PBEsol gives a neutral Pd-on-Sb antisite in PdCu4Sb (space group F-43m) (24-atom cell, from the pure elements) an energy of formation of 0.2 eV.

PBEsol gives a neutral vacant Pt site in ZrPtSi (space group P63mc, no. 186) (36-atom cell, from the pure elements) an energy of formation of 2.6 eV.

PBEsol gives a neutral vacant B site in Nb3Ru5B2 (space group P4/mbm, no. 127) (40-atom cell, from the pure elements) an energy of formation of 1.9 eV.

r2SCAN+D4 predicts that a neutral S-on-Cu antisite in CsCuS (space group Cmcm, no. 63) (36-atom cell, from the pure elements) (remark: doubtful) has an energy of formation of 0.5 eV.

optB86b-vdW predicts that a neutral I-on-Bi antisite in YBiO2I2 (space group P4mm, no. 99) (24-atom cell, from the pure elements) (remark: doubtful: it includes the strain energy of another functional's geometry) has an energy of formation of 3.8 eV.

PBEsol predicts that a neutral P-on-In antisite (site 1 of 4) in ordered In0.5Ga0.5P (space group R3m, no. 160) (48-atom cell, from the pure elements) has an energy of formation of 1.9 eV.

PET-OMat-S (machine-learned potential) predicts that a neutral vacant Cu site in TaIr2Cu (space group P4/mmm, no. 123) (32-atom cell, from the pure elements) has an energy of formation of 1.9 eV.

rMS-RPBEl predicts that a neutral vacant F site (site 3 of 5) in BaAgF5 (space group P-1, no. 2) (28-atom cell, from the pure elements) (remark: doubtful: it includes the strain energy of another functional's geometry) has an energy of formation of 1.4 eV.

HSE06 predicts that neutral C in an interstitial position in Au2Cu2Sn3Bi (space group P3m1, no. 156) (32-atom cell, from the pure elements) (remark: doubtful: it includes the strain energy of another functional's geometry) has an energy of formation of 4.2 eV.

PET-OMat-S+D3(BJ) (machine-learned potential) predicts that a neutral vacant Te site (next to 2 Hf and 1 Zr) in ordered Hf0.5Zr0.5Se1.5Te0.5 (space group Pm, no. 6) (24-atom cell, from the pure elements) has an energy of formation of 2.8 eV.

rev-vdW-DF2 gives a neutral Br-on-La antisite in La2GeBr2 (space group P-3m1, no. 164) (35-atom cell, from the pure elements) (remark: doubtful: it includes the strain energy of another functional's geometry) an energy of formation of 2.7 eV.

PBEsol+D3 gives a neutral Ga-on-As antisite (next to 2 Al and 2 Ga) in Ga4Al3As7 (space group R3, no. 146) (56-atom cell, from the pure elements) (remark: doubtful: it includes the strain energy of another functional's geometry) an energy of formation of 2.5 eV.

rVV10 gives neutral Li in an interstitial position in TiP2S6 (space group R3, no. 146) (36-atom cell, from the pure elements) an energy of formation of -2.1 eV.

TPSS gives a neutral Yb vacancy in YbBi2O4Cl (space group P4/mmm) (32-atom cell, from the pure elements) (remark: doubtful: it includes the strain energy of another functional's geometry) an energy of formation of 11.6 eV.

rev-vdW-DF2 gives a neutral vacant Te site in Y2O2Te (space group I4/mmm, no. 139) (25-atom cell, from the pure elements) (remark: doubtful: it includes the strain energy of another functional's geometry) an energy of formation of 3.7 eV.

SCAN gives a neutral Al-on-Nb antisite in AlNbO4 (space group F-43m, no. 216) (24-atom cell, from the pure elements) (remark: doubtful: it includes the strain energy of another functional's geometry) an energy of formation of 5.7 eV.

r2SCAN gives a neutral O vacancy (site 2 of 2) in LiFeTi2O6 (space group R3) (40-atom cell, from the pure elements) (remark: not the ground state) an energy of formation of 4.2 eV.

r2SCAN predicts that neutral N in an interstitial position in Rh2CuGe (space group Fm-3m, no. 225) (32-atom cell, from the pure elements) has an energy of formation of 3.1 eV.

PBEsol gives a neutral Sb-on-As antisite (site 2 of 3) in Al6As5Sb (space group Pmm2, no. 25) (72-atom cell, from the pure elements) an energy of formation of 0.8 eV.

PBEsol gives a neutral vacant O site (site 1 of 4) in MgO8Cl2 (space group P21/c, no. 14) (44-atom cell, from the pure elements) an energy of formation of 0.8 eV.

HSE06 predicts that neutral H in an interstitial position in ordered Cd0.125Zn0.875Se0.125Te0.875 (space group Pm, no. 6) (32-atom cell, from the pure elements) (remark: doubtful: it includes the strain energy of another functional's geometry) has an energy of formation of 2.5 eV.

PBEsol gives a neutral In vacancy (14-fold site) in Rh5AuIn4 (space group P4/mmm) (40-atom cell, from the pure elements) an energy of formation of 3.1 eV.

r2SCAN gives a neutral vacant Rh site in TaRh2Ni (space group P4/mmm, no. 123) (32-atom cell, from the pure elements) an energy of formation of 2.4 eV.

r2SCAN gives a neutral Mn vacancy in TiV2Mn (space group Immm) (36-atom cell, from the pure elements) an energy of formation of 2.2 eV.

LDA predicts that a neutral Al-on-In antisite in InAlS3 (space group C2/m, no. 12) (30-atom cell, from the pure elements) (remark: doubtful: it includes the strain energy of another functional's geometry) has an energy of formation of -1.2 eV.

HSE06 gives a neutral vacant N site in Y2SnN (space group R-3m, no. 166) (28-atom cell, from the pure elements) (remark: doubtful: it includes the strain energy of another functional's geometry) an energy of formation of 4.5 eV.

PBEsol gives a neutral vacant Ca site in CaIn6Sn (space group P4/mmm, no. 123) (32-atom cell, from the pure elements) an energy of formation of 1.8 eV.

PBEsol gives a neutral vacant Sr site (next to 7 Cu and 6 Sr) in Sr4Cu3Ga (space group Pmm2, no. 25) (32-atom cell, from the pure elements) an energy of formation of 1.8 eV.

PBEsol predicts that a neutral vacant O site (2-fold site) in RuAgO3 (space group Pmmm, no. 47) (30-atom cell, from the pure elements) has an energy of formation of 3.7 eV.

PBEsol gives a neutral vacant Y site (site 2 of 2) in Y3GeTe2 (space group Immm, no. 71) (30-atom cell, from the pure elements) an energy of formation of 2.9 eV.

r2SCAN gives a neutral vacant Nb site (site 3 of 3) in Nb10Ge7 (space group P-31m, no. 162) (34-atom cell, Nb-rich) an energy of formation of 1.6 eV.

HSE06 predicts that a neutral Pd-on-Bi antisite in Pd5Ag2Bi (space group C2/m) (32-atom cell, from the pure elements) (remark: doubtful: it includes the strain energy of another functional's geometry) has an energy of formation of 1.6 eV.